gaseous GaCl2(NEtMe), name: dichloro(ethylmethylamido)gallium; G0W0@ωB97X-D3(BJ)//ωB97X-D3(BJ); binding energy of occupied level 1 counted down from the HOMO, degenerate levels counted once 9.0 eV
Σ5 (210)[001] symmetric tilt boundary in fcc Cu containing interstitial C, one C per 0.14 nm² of grain boundary, 0 K tensile test along the boundary normal without Poisson contraction, 30-site bicrystal, smallest width 3.6 Å, boundary separation 12 Å, strain referenced to the pristine bicrystal length, tensile positive; RPBE; tensile stress at 0% strain -1.5 GPa; tensile stress at 3% strain 3.6 GPa; tensile stress at 6% strain 7.6 GPa; tensile stress at 9% strain 10.6 GPa; tensile stress at 12% strain 12.8 GPa; tensile stress at 12.75% strain 13.3 GPa
amorphous SiO2 of ordinary density, built by bond switching, reaction Si-O + HCl → Si-Cl + H-O of one molecule with one Si-O bond, at one 1.62 Å bond picked as typical, with the attacked Si bonded to 4 O, and the leaving O to 2 Si at an angle of 127° to the bond; PBE0-D3(BJ) on r2SCAN+rVV10 geometries (remark: not checked against measurements; the glass is a bond-switching model); pre-reactive complex energy relative to the separated reactants (free molecule and empty glass) -0.30 eV
stibnite antimony trisulfide [Pnma], point defect Sn_S, Wyckoff position 4c, coordinated by 3 Sb at an average distance of 2.75 Å; r2SCAN+rVV10 with HSE06 band edges (remark: a further charge may be stable); lowest value of q among the stable charge states -2 e
reaction Ti(C6H6)2(g) + 2 SiH2I2(g) → TiSi2(s) + C6H6(g) + 3 C2H2(g) + 2 H2(g) + 4 I(g); rev-vdW-DF2 (remark: this method missed its lab check, putting depositions too far uphill); E_elec(products) − E_elec(reactants) 12.36 eV; ΔG at 200 °C with each gas at 1 bar 7.86 eV; ΔG at 300 °C with each gas at 1 bar 6.98 eV; ΔG at 400 °C with each gas at 1 bar 6.10 eV
c-indium oxide, vanadium incorporated on the In sublattice, In(C2) site, q = +2; HSE06 (partly with r2SCAN force constants) + T-matrix (remark: not checked against measurements; the defect's scattering is probably a little low; a charged defect's resonance can depend on the cell's size); lowest resonance frequency of phonon scattering from scattering phase shifts, sharp and broad resonances alike 3.1 THz
gas-phase proton-transfer reaction BCl2F + HF → BClF2 + HCl; transition-state theory with Eckart tunneling on ωB97M-V//ωB97X-D3(BJ) (remark: this method missed its lab check on rates); log10 of the reaction efficiency k/k_coll at 100 °C in the high-pressure limit -10.9; log10 of the reaction efficiency k/k_coll at 200 °C in the high-pressure limit -9.4; log10 of the reaction efficiency k/k_coll at 300 °C in the high-pressure limit -8.5; log10 of the reaction efficiency k/k_coll at 400 °C in the high-pressure limit -7.7
Si(100)-(2×1), with one H on each dimer atom, etch step H2O2(g) → H2O (near the surface, with no covalent bond to it) + O (on the site's neighbour Si and a further Si), with the surface's Si-Si parted (the first reaction of H2O2 near the C-Si back bond of (*Si)2(*SiH)CH; C in place of the reacting Si atom), 1.18 nm² cell; r2SCAN+rVV10 (remark: this method missed its lab check on barriers; another bond may react more easily); E_act (adsorbed reactants → TS) 0.53 eV; E_TS (relative to separated reactants) 0.13 eV; activation energy of the reverse reaction 5.77 eV; largest energy rise from any state to a later one on the reaction profile (overall barrier) 0.53 eV
wet-etch step in which aqueous HF2⁻ breaks the Si-Ge bond of the SiGe cluster model Si(GeH3)(OH)2-GeH3, extra explicit waters: 6, etchant: 1 M, mechanism: associative; ωB97M-V/SMD//B3LYP-D4 (remark: this method missed its lab check); Gibbs free energy of the reactant complex relative to the separated reactants at 25 °C 24.5 kJ mol⁻¹; G(TS1) − G(separated reactants) for Si–F formation at 25 °C 49.1 kJ mol⁻¹; Gibbs energy change from the separated reactants to the first intermediate (adduct) at 25 °C 31.0 kJ mol⁻¹; ΔG(isolated reactants → transition state 2) for cleavage of the Si–Ge bond at 25 °C 41.5 kJ mol⁻¹; free energy of intermediate 2, with the bond cleaved and a new group on the centre, relative to the isolated reactants at 25 °C 16.9 kJ mol⁻¹; ΔG(separated reactants → H-transfer TS3) at 25 °C 26.3 kJ mol⁻¹
bare diamond(100), with symmetric dimers (2×1), surface C atom (bonded to 3 C, and to Mo of the adsorbate; level with the adsorbate-free surface's top heavy atom; one of 2 alike) beside intact adsorbed MoO2Cl2, 0.99 nm⁻² coverage; r2SCAN+rVV10 (remark: partly dissociated, with a bond stretched by over 18%); length of the shortest carbon–carbon bond 1.51 angstrom; d_max(C–C) 1.52 angstrom; d(C–Mo_ads) 2.08 angstrom
GaAs (gallium arsenide) [F-43m], Sn dopant on the Ga sublattice at the As-core Lomer dislocation (pure edge), Burgers vector 1/2⟨110⟩, line along ⟨110⟩, glide plane (001), core structure: 5/7 ring, one defect per 16.0 Å of line; r2SCAN meta-GGA (remark: the crystal between the cell's cores is strongly sheared); d_NN(Sn), bulk, q = +1 2.60 angstrom; Löwdin atomic charge on Sn in the bulk (q = +1) 0.50 e
ferroelectric o-phase (Pca21) Hf0.5Zr0.5O2 (001) layer between two grounded O-terminated IrO2 (100) contacts, 8 cation planes thick, ordered alloy, rutile IrO2 strained to fit the film, abrupt single-domain model, polarization counted from cubic fluorite, with 1/2 O removed and 1/2 F added for each outermost cation at its top interface, polarized away from the top interface, at the interface that the polarization points toward; r2SCAN+rVV10 (remark: not checked against measurements; the film reconstructed here); 2D density of Zr(film)···Ir(electrode) close contacts 7.6 per nm²; d_min(Zr_film–Ir_electrode) 2.93 angstrom; mean contact distance d(Zr_film–Ir_electrode) 3.23 angstrom
the second transition state in the aqueous cleavage of the Si-O bond of SiF3-OSiH3 (a cluster model of SiO2) by OH⁻, no further explicit waters, etchant at 1 mol/L, associative path; at this point: Si-O breaks and H transfer; B3LYP-D4/C-PCM; distance between the central Si and the leaving O 2.558 angstrom; magnitude of the imaginary frequency ν‡ 206 cm-1
nonpolar orthorhombic Pbcn polymorph of Hf0.75Zr0.25O2 at an Sc cation fraction of 12.5% and a compensating O-vacancy site fraction of 3.12%, no applied stress, one SQS realization with cell contents Hf21Zr7Sc4O62; r2SCAN+rVV10 (remark: not checked against measurements); calculated bandgap energy (counting any defect levels) 4.21 eV
decomposition of surface-bound HCHO to surface-bound HCO and H on Mo(110) with 6.2 coadsorbed I atoms per nm², 1.12 nm² of surface per periodic cell; harmonic transition-state theory on rev-vdW-DF2 (remark: this method missed its lab check on clean surfaces' barriers; any barrier to entering the layer is left out); log10(s_r) at 300 °C, with s_r the reactive sticking coefficient without blocking by the layer 0.0
amorphous GeSe2, reaction Se-Se + HCl → Se-Cl + H-Se of one molecule with one Se-Se bond, at one 2.35 Å bond picked as typical, with the attacked Se bonded to 1 Se and 1 Ge, and the leaving Se to 1 Se and 1 Ge at an angle of 96° to the bond; PBE0-D3(BJ) on r2SCAN+rVV10 geometries (remark: a learned potential made the glass; the attacked bond doesn't fully break); calculated Γ-point electronic gap of the cell in the reaction's final state 2.56 eV